Computed values

r²SCAN gives a Si DB backed by three Si atoms near the Si(001)/Al2O3 interface (0.5 Å into the Si from interface 2, the lower (001) face of Si against Al2O3, total charge 0, reaction: Si• + HF → Si-F + H) (remark: one path at one site in one model; the released atom ends up bonded, not free; an end point may not be fully relaxed; the path dips below its end; the products have a lower arrangement; not checked against measurements) an energy change from the isolated neutral dangling bond and gaseous HF to the final state of -0.63 eV. HSE gives Si dangling bond with two Si and one O back bonds near the Si(001)/HfO2 interface (0.4 Å into the Si from interface 1, the upper (001) face of Si against HfO2, total charge 0, reaction: Si• + HF → Si-F + H) (remark: one path at one site in one model; the released atom ends up bonded, not free; an end point may not be fully relaxed; not checked against measurements) an energy change from the isolated neutral dangling bond and gaseous HF to the final state of -0.86 eV and a ΔE of reaction, isolated reactants to isolated products of -0.15 eV. r²SCAN gives Ge dangling bond with two Ge and one O back bonds near the Ge(001)/SiO2 interface (0.6 Å into the Ge from interface 1, total charge 0, reaction: Ge• + HF → Ge-F + H) (remark: one path at one site in one model; the released atom ends up bonded, not free; not checked against measurements) an energy change from the isolated neutral dangling bond and gaseous HF to the final state of 0.20 eV and a ΔE of reaction, isolated reactants to isolated products of 0.96 eV. HISS predicts that a Ge dangling bond backed by two O and one Ge near the GeO2/Ge(001) interface (model 2) (1.1 Å into the amorphous GeO2 from interface 1, total charge 0, reaction: Ge• + HF → Ge-F + H) (remark: one path at one site in one model; an end point may not be fully relaxed; not checked against measurements) has an energy change from the isolated neutral dangling bond and gaseous HF to the final state of 0.90 eV and a ΔE of reaction, isolated reactants to isolated products of 0.84 eV.